Task: estimate the HSE06 on r²SCAN geometries result for an O atom (bonded to 1 In and 2 Ga; 2.71 Å from the defect) at interstitial H (charge -1; as H on metal; nearest metals Zn at 1.8 Å, In at 1.8 Å, Ga at 2.5 Å, Ga at 3.1 Å and In at 3.2 Å) in amorphous multicomponent oxide with In, Ga and Zn cations in a mole ratio of 2:2:1 (remark: such values missed their lab check; a learned potential made the glass; usually not the lowest form at this charge).
Answer: C_Q(¹⁷O) 5.59 MHz